DFT results

Crystal, Space group, Case, Method, Remark, Result
NbS, P3m1, "Bi substituting for Nb, 1 in 18", r²SCAN, -, lattice constant a 3.329 Å; lattice constant c 3.356 Å; mean distance from the doped site to its 6 nearest neighbours 2.709 Å; change in volume per atom 3.072 %
ordered Ta0.625Nb0.375Co, #8, -, HSE, doubtful: it includes the strain energy of another functional's geometry, formation energy 0.1 eV per atom
MoP2 (molybdenum diphosphide), #36, "substitutional silver on the molybdenum site (Ag_Mo), doped with 25% silver", r²SCAN, -, lattice constant a 3.186 Å; lattice constant b 11.44 Å; lattice constant c 5.154 Å; mean distance from the doped site to its 7 nearest neighbours 2.728 Å; change in volume per atom 6.028 %
ordered Cd0.2Zn0.8S, #44, -, Stillinger-Weber (force field), -, shear modulus (Hill average) 26.98 GPa; Young's modulus (Hill average) 72.38 GPa; Poisson's ratio (Hill average) 0.341; longitudinal speed of sound in a polycrystal 5.118 km/s; transverse speed of sound in a polycrystal 2.512 km/s; elastic Debye temperature 305.6 K
TlCuBiCl6, #5, "(1 0 0) surface, d_slab = 10.4 Å", GGA-PBEsol, -, ionization energy 6.4 eV
PtNi2CuAl2, #99, "(1 1 0) surface, d_slab = 8.2 Å", WC, -, density of states within about 0.2 eV of the Fermi level 0.530 states/eV per atom
Rb2PtH6, #225, "substitutional strontium on the rubidium site (Sr_Rb), sublattice concentration 1/16", PET-OMat-S (machine-learned potential), -, substitution energy -0.3 eV
Mg2Ti4CN, #164, "substitutional phosphorus on the carbon site (P_C), sublattice concentration 1/4", r2SCAN+rVV10, -, substitution energy 0.8 eV
Al2PAs, P3m1, "Sn substituting for Al (site 5 of 8), 1 in 32", HISS, -, calculated widest gap near the Fermi level 1.385 eV; calculated gap between filled and empty levels 0.000 eV
Sr2MoO4, Fmmm, -, GGA-PBEsol, -, density of states within about 0.4 eV of the Fermi level 0.365 states/eV per atom
Ti4InN2S, #187, -, MS-PBEl, -, density of states within about 0.4 eV of the Fermi level 0.480 states/eV per atom
ordered AlP0.5Sb0.5, #122, "substitutional selenium on the antimony site (Se_Sb), sublattice concentration 1/10", WC, doubtful: it includes the strain energy of another functional's geometry, substitution energy -0.4 eV
Hf3MoC2Si2, #156, -, r²SCAN, -, lattice constant a 3.245 Å; lattice constant c 12.89 Å
ordered In0.125Ga0.875P0.125Sb0.875, #8, "neutral antimony interstitial (Sb_i), 32-atom cell, μ_i = μ_i(pure element)", MACE-MPA-0 (machine-learned potential), -, formation energy 2.4 eV
ordered Hf0.5Ti0.5Se2, -, isolated sheet, HSEsol, -, ionization energy 5.8 eV
Ir3Ni, I4/mmm, -, LDA, -, density of states within about 0.2 eV of the Fermi level 1.277 states/eV per atom; mean Fermi velocity 3.624 10⁵ m/s
Mo3Al8, #12, "(1 0 0) surface, d_slab = 4.5 Å", MGGAC, -, work function 4.1 eV
MgZrRhIn, F-43m, "(110) surface, 11.6 Å film", MS-B86bl, -, work function 3.7 eV
La3ZrSb5, P63/mcm, "neutral Sb vacancy (7-fold site), 36-atom cell, from the pure elements", HSE, doubtful: it includes the strain energy of another functional's geometry, formation energy 1.8 eV
BaAl2Sn2, #139, "(1 0 0) surface, d_slab = 7.0 Å", TASK, doubtful, density of states within about 0.2 eV of the Fermi level 0.405 states/eV per atom
CsBrF6 (cesium hexafluorobromate), #166, "(11-20) surface, d_slab = 14.4 Å", HSE, -, electron affinity 4.0 eV
FrLiHgS2, I-4m2, -, HSE, -, calculated widest gap near the Fermi level 2.068 eV; calculated gap between filled and empty levels 2.068 eV
Ta3WMo, #12, "(0 1 0) surface, d_slab = 4.5 Å", GGA-PBEsol, -, density of states within about 0.2 eV of the Fermi level 1.272 states/eV per atom
Zn3S2Se, #156, "(11-20) surface, d_slab = 3.9 Å", GGA-PBEsol, -, surface energy 0.4 J/m²
PtAg5, -, "(10-10) slab, approximately 13 Å in thickness, {11-20}-oriented in the parent hexagonal frame, gold in place of the outermost silver", HSE, -, calculated band gap 0.0 eV
ordered Hf0.75Zr0.25P, #156, "neutral hafnium-on-zirconium antisite (Hf_Zr), 32 atoms per supercell", r²SCAN, -, density of states within about 0.4 eV of the Fermi level 0.265 states/eV per atom
Sc4AgZn, #123, -, r²SCAN, -, lattice constant a 3.292 Å; lattice constant c 11.85 Å
BaMg2Si2, #139, "(1 0 0) surface, d_slab = 13.8 Å", vdW-DF-cx, -, density of states within about 0.2 eV of the Fermi level 0.300 states/eV per atom
AgP2BiSe6, R-3, "sheet, 2 layers", rev-vdW-DF2, -, cleavage energy 0.3 J/m²
AgCu7, #123, -, r2SCAN+D3(BJ), -, density of states within about 0.2 eV of the Fermi level 0.277 states/eV per atom
U2PtC2, #139, "substitutional zirconium on the uranium site (Zr_U), sublattice concentration 1/10", BEEF-vdW, -, density of states within about 0.4 eV of the Fermi level 1.456 states/eV per atom; spin polarisation near the Fermi level 64.97 %; net spin moment of the cell 12.96 μB; largest spin moment on one atom 1.450 μB
NaBe4As3, #166, "neutral sodium-site vacancy (V_Na), 32 atoms per supercell", r²SCAN, -, mean outward shift of the defect site's first shell of neighbours -0.013 Å; largest shift of a host atom 0.115 Å